{"formula": "uncovered (111) face of copper", "case": "surface Cu atom (bonded to 9 Cu, and to I of the adsorbate; level with the adsorbate-free surface's top heavy atom; one of 3 alike) beside intact adsorbed CF3I, θ = 1.14 nm⁻²", "xc": "r²SCAN ΔSCF on r²SCAN+rVV10 geometries", "remark": "its lab check passed, but had no case like this", "Cu 2p3/2 core-level binding energy relative to EF (calibrated against one experimental peak) [eV]": 932.74, "Cu 2p3/2 chemical shift referenced to the substrate's own Cu 2p3/2 line [eV]": -0.07, "initial-state contribution to the Cu 2p3/2 core-level shift relative to the substrate peak [eV]": -0.16, "core-hole screening contribution to the Cu 2p3/2 BE shift relative to the substrate signal [eV]": 0.09}
{"formula": "clean Cu2O(111)", "case": "surface Cu atom (bonded to O and H, and to C of the adsorbate; 0.7 Å below the adsorbate-free surface's top heavy atom) beside reacted SiH2(NHtBu)2 (split into C8H21N2Si (on Cu and O) and OH (with O from the slab, with no bond to the surface)), θ = 0.81 nm⁻²", "xc": "HSE06 ΔSCF on r²SCAN+rVV10 geometries", "remark": "its lab check passed, but had no case like this; another termination may be more stable; the surface is metastable, as it has a lower form; includes a rearrangement of the slab; its calibration, in a metal, may not carry over; other products may be lower; less sure for a transition metal in a compound", "Cu 2p3/2 core ionization energy (relative to the vacuum level of the surface with no adsorbate, calibrated using one experimental peak) [eV]": 937.82}